Simulation summary

With r2SCAN, we obtain for SbSO<sub>4</sub>Cl in P2<sub>1</sub>/m (element: Sb) an isomer shift range δ<sub>max</sub> − δ<sub>min</sub> over the ¹²¹Sb sites of 0.00 mm/s and a quadrupolar coupling at the ¹²¹Sb nucleus of 16.79 mm/s.
Calculations on SbIO6 in R-3 (element: Sb) with r2SCAN+rVV10 yield an isomer shift range δ<sub>max</sub> − δ<sub>min</sub> over the ¹²¹Sb sites of 0.00 mm/s and a quadrupolar coupling at the ¹²¹Sb nucleus of 0.88 mm/s.